Ta2MoCo (110) (space group Fm-3m), 8.8 Å thick film; PBE; magnetic moment 0.10 μ_B/atom